Computed values

At the PBE0-D3(BJ)//ωB97X-D3(BJ) level, the gas-phase dissociative ionization e⁻ + MoCl5(NCO) → MoCl5⁺ + NCO + 2 e⁻ (remark: not checked against measurements) shows a thermodynamic threshold energy at 0 K of 10.84 eV.
According to r²SCAN on r²SCAN+rVV10 geometries, an O atom (bonded to C, and to Ru of the surface; one of 3 alike) of intact adsorbed tricarbonyl(1,3-cyclohexadiene)ruthenium on Ru(0001), with a quarter layer of O in hcp hollows (2×2) (coverage 0.99 per nm²) has an O Bader charge (ground state) of -1.12 e, a QTAIM charge of O in the presence of the core hole, including the hole's charge of -0.74 e, a ΔN$_{Bader}$ of the adsorbate (core-hole state minus ground state, overestimates charge transfer) of 0.85 and a CLS_max − CLS_min for O 1s over like atoms (initial state) of 0.15 eV.